First-principles data

crystal; symmetry; system; theory; remark; a_iso(⁹¹Zr) [MHz]
monoclinic ZrO2; P21/c; Nb on Zr's site next to Sr on Zr's site, charge 0, spin 1/2, about C1 symmetry, nucleus: Zr with 7 O at 2.03 to 2.25 Å, 3.12 Å from the atom with the most spin; HSE06; "this charge is never the stable one; the isotropic part is numerically unsure by about 3 MHz; the isotropic part lacks core polarization"; 4.32
ordered Hf0.5Zr0.5O2; Pc; complex formed by substitutional N on the O site and substitutional Ti on the Hf site, polar orthorhombic phase, Hf and Zr in alternate (001) planes, charge 0, spin 1/2, on the O site with 2 Hf and 1 Zr at a mean 2.11 Å, about C1 symmetry, nucleus: Zr with 6 O at 2.02 to 2.27 Å and 1 N at 2.29 Å, 2.29 Å from the atom with the most spin; r2SCAN on HSE06 geometries; "hardly checked against measurements for such a metal; this charge is never the stable one; the isotropic part is numerically unsure by about 3 MHz; the isotropic part lacks core polarization; in a test radical the isotropic part was over 25% off the all-electron value"; 8.47